Computed values

| Crystal | Symmetry | Case | Theory | Strain normal to the (0001) plane [%] |
|---|---|---|---|---|
| LaNdBi2 | R-3m | +3% (0001) biaxial strain | DFT (PBE) | -3.722 |
| WMoSe2Te2 | P-6m2 | -2.4% (0001) biaxial strain | rev-vdW-DF2 | 1.195 |
| Chevrel-phase Mo6InSe8 | R-3 | -1% biaxial strain in the (0001) plane | DFT (PBEsol) | 0.640 |
| TiS2 | P-3m1 | +1.5% (0001) biaxial strain | PBE+D3(BJ) | -0.600 |